Calculated properties

formula  symmetry  system  functional  remark  result
NiSi(010) (clean surface, Pnma indexing, b = shortest axis)  -  surface Ni atom (bonded to 4 Si, and to S of the adsorbate; 0.2 Å above the adsorbate-free surface's top heavy atom) beside reacted SF6 (split into F3S (on Ni) and 3 × F (on Si)), surface coverage 0.89 nm⁻²  RPBE ΔSCF on r2SCAN+rVV10 geometries  its lab check passed, but had no case like this; the thin slab distorts; the surface is metastable, as it has a lower form; other products may be lower  core-level Ni 2p3/2 binding-energy shift (relative to the substrate's own line) 0.37 eV
HF adsorbed on bare monoclinic HfO2(-111)  -  coverage 0.76 per nm², reacted: split into F (on Hf) and H (on O), 1 F-H bond opened  r2SCAN+rVV10  not checked against measurements  reactive adsorption energy from the gas (negative if exothermic) -2.23 eV
Si substituting for Ti at the (131) twin boundary in C54 TiSi2  -  one antisite atom per 0.73 nm², with a the shortest axis and c the longest  r2SCAN  not checked against measurements  segregation energy from a substitutional site in bulk TiSi2 (negative if bound) (most stable site) -1.22 eV
A15 Nb3Te  -  crystal structure from r2SCAN  HSE06  -  mean Fermi velocity 6.28 ×10⁵ m/s
loss of one Cd atom from Cd(OH) to give OH in the gas phase  -  -  CCSD(T)//ωB97X-D3(BJ)  not checked against measurements  bond dissociation energy at 0 K 1.31 eV
Dy2O3  Ia-3  interstitial Mo  r2SCAN with HSE06 band edges  a lower state may be missing; less sure for a partly filled d or f shell; the host's gap may be too narrow  transition level above valence band (+2/+1) 3.16 eV; transition level below conduction band (+2/+1) 2.30 eV; transition level above valence band (+1/0) 4.19 eV; transition level below conduction band (+1/0) 1.27 eV
rs-MgO  -  (001) film coherently strained by +2% in plane, I4/mmm, pseudocubic frame with a ≤ b, monodomain at 0 K and fixed strain  r2SCAN+rVV10 with PBEsol's Born charges and ε∞  not checked against measurements; r2SCAN+rVV10 misses the rise in permittivity seen in real (Be,Mg)O films  permittivity between fields of ±1 MV/cm (normal to the film) 8.10; polarization induced by 1 MV/cm (normal to the film) 0.63 μC/cm²; energy density stored at 1 MV/cm (normal to the film) 0.31 J/cm³
gas-phase dissociative electron attachment e⁻ + SiCl3(acac) → SiCl3⁻ + acac  -  acac: acetylacetonato  ωB97M-V//ωB97X-D3(BJ)  not checked against measurements  thermochemical threshold energy at 0 K 1.20 eV
polar orthorhombic (Pca21) ZrO2 with Ce on 12.5% of the cation sites, with the dopants clustered on neighbouring sites  -  stress-free, Zr28Ce4O64 cell, single domain, axis 1 the long one and 3 along the polarization as counted from fluorite  LDA  not checked against measurements  piezoelectric constant d33 -4.3 pm/V; piezoelectric constant d31 0.9 pm/V; piezoelectric constant d32 -2.8 pm/V; piezoelectric constant d15 -0.6 pm/V; piezoelectric constant d24 9.9 pm/V; piezoelectric constant d33,f of a clamped film (along c) -5.02 pm/V
pair of neutral Si and Ni atoms in vacuum  -  lowest electronic state found, classical scattering, repulsive part of the potential, Si projectile on a stationary Ni target, lab-frame energy  scalar-relativistic r2SCAN  not checked against measurements  nuclear stopping cross section (at 148 eV) 181 eV Å²; nuclear stopping cross section (at 444 eV) 335 eV Å²; nuclear stopping cross section (at 1479 eV) 558 eV Å²; nuclear stopping cross section (at 4436 eV) 776 eV Å²
gas-phase dissociative ionization e⁻ + Mo(CO)2(PMe3) → Mo(CO)2⁺ + PMe3 + 2 e⁻  -  -  B2GP-PLYP-D3(BJ)//ωB97X-D3(BJ)  not checked against measurements  thermochemical threshold energy at 0 K 9.95 eV
pair of neutral H and Nb atoms in vacuum  -  lowest electronic state found, relative to the separated-atom limit  scalar-relativistic LDA  not checked against measurements  interaction energy (0.6 Å apart) 63.28 eV; interaction energy (0.7 Å apart) 36.95 eV; interaction energy (0.8 Å apart) 21.79 eV; interaction energy (0.9 Å apart) 12.63 eV; interaction energy (1 Å apart) 6.858 eV; interaction energy (1.1 Å apart) 3.109 eV
gaseous Ru(tBu-dad)  -  name: (1,4-di-tert-butyl-1,4-diazabutadiene)ruthenium  B2GP-PLYP-D3(BJ)//ωB97X-D3(BJ)  not checked against measurements  anion vertical detachment energy 0.56 eV
[Co(C4H4O6)(H2O)4]⁺ dissolved in water  -  octahedral, singlet, ligand bound by 1 alcohol O and 1 carboxyl O, protonated at alcohol O and carboxyl O; ligand, in any protonation state: L-tartrate  B3LYP-D4/C-PCM with no outer waters  -  O-H bond length of the most positive H 0.974 Å; zero-point energy 516.7 kJ/mol; coordination number of Co 6
Co(cyclo-CCHCHCHCH)(CO)2* → Co(CO)2* + cyclo-CCHCHCHCH* on Co(0001)  -  -  harmonic transition-state theory on r2SCAN+rVV10//rev-vdW-DF2  the same calculation in rev-vdW-DF2 missed its lab check on barriers; its magnetic state may differ from rev-vdW-DF2's  log10 of the forward rate constant in s⁻¹ (200 °C) 3.6; log10 of the forward rate constant in s⁻¹ (300 °C) 5.2; log10 of the forward rate constant in s⁻¹ (400 °C) 6.3; log10 of the backward rate constant in s⁻¹ (300 °C, per site at unit coverages) 10.8
gaseous SiH2Br  -  name: bromosilyl radical  ωB97M-V without VV10//ωB97X-D3(BJ)  not checked against measurements  mean static electronic polarizability 7.96 Å³